Al1 K1 Se1 Te1 [No. 24]
functional: DFT (PBEsol)
orientationally averaged electronic relative permittivity εr,∞: 5.249
long-wavelength index of refraction (isotropic average): 2.291

RhPd [P-3m1], (10-10) surface, 9.4 Å film
functional: DFT (PBEsol)
surface energy: 2.01 J m-2